DFT results

Calculations on N₅Nb₂Ru₂Ta (P3m1, No. 156) with HSE06 yield a density of states within about 0.2 eV of the Fermi level of 0.625 states/eV per atom. With HSE06, we obtain for As₂BaCoRu (I4̄m2, No. 119) a density of states within about 0.2 eV of the Fermi level of 0.310 states/eV per atom, a shear modulus (Hill average) of 51.35 GPa, a Young's modulus (Hill average) of 128.8 GPa, an elastic constant C11 of 186.8 GPa, an elastic constant C12 of 50.28 GPa and an elastic constant C13 of 55.55 GPa. With LDA, we obtain for CoFe₂Pt₂ (I4mm, No. 107) a density of states within about 0.2 eV of the Fermi level of 0.870 states/eV per atom, a spin polarisation near the Fermi level of -44.35 % and a largest spin moment on one atom of 2.901 μB. With HSE06, we obtain for dhcp palladium (+1.6% strain along the [112̄0] axis, no transverse cell relaxation) a density of states within about 0.2 eV of the Fermi level of 1.196 states/eV per atom, a mean Fermi velocity of 3.674 10⁵ m/s, an energy relative to the unstrained cell of -8.873 meV/atom and a uniaxial stress, positive in tension of -0.572 GPa. Calculations on GeIrPt (F4̄3m, No. 216) with vdW-DF-cx yield a density of states within about 0.2 eV of the Fermi level of 0.321 states/eV per atom and a mean Fermi velocity of 9.584 10⁵ m/s. Calculations on As₅Ga₄Sb (R3m, No. 160) with rev-vdW-DF2 yield a density of states within about 0.2 eV of the Fermi level of 0.352 states/eV per atom. Calculations on niobium monoxide (P4/nmm, No. 129) with LDA (VWN) yield a density of states within about 0.2 eV of the Fermi level of 0.705 states/eV per atom and a mean Fermi velocity of 3.667 10⁵ m/s. With LDA, we obtain for InTi₅ (P6̄2m, No. 189) a density of states within about 0.2 eV of the Fermi level of 0.999 states/eV per atom. Calculations on AuBa₂CoN (P4/mmm, No. 123) (1.5 GPa) with LDA yield a density of states within about 0.2 eV of the Fermi level of 0.426 states/eV per atom. Calculations on Cu₂PdPt₅ (I4/mmm, No. 139) with HSE06 yield a density of states within about 0.2 eV of the Fermi level of 0.606 states/eV per atom. With vdW-DF-C09, we obtain for BaPdSn (P63/mmc) a density of states within about 0.2 eV of the Fermi level of 1.114 states/eV per atom. Calculations on Al₄Cu₃Pt (P4/mmm, No. 123) with optB86b-vdW yield a density of states within about 0.2 eV of the Fermi level of 0.262 states/eV per atom. With BEEF-vdW, we obtain for In₂NaRbSi₂ (P4mm, No. 99) a density of states within about 0.2 eV of the Fermi level of 0.195 states/eV per atom. With r2SCAN, we obtain for Au₃Nb (Pmmn, No. 59) a density of states within about 0.2 eV of the Fermi level of 0.345 states/eV per atom, a shear modulus (Hill average) of 60.02 GPa, a Young's modulus (Hill average) of 162.2 GPa, a Poisson's ratio (Hill average) of 0.351, a longitudinal speed of sound in a polycrystal of 4.004 km/s and a transverse speed of sound in a polycrystal of 1.917 km/s. With MS-PBEl, we obtain for HfMoS3Te (P3m1) (at 2 GPa) a density of states within about 0.2 eV of the Fermi level of 0.623 states/eV per atom. With r2SCAN, we obtain for Ba2IrO4 (I4/mmm) (+1% biaxial strain in the (110) plane) a density of states within about 0.2 eV of the Fermi level of 0.511 states/eV per atom, an energy relative to the unstrained cell of 2.014 meV/atom and a mean in-plane stress, positive in tension of 2.037 GPa.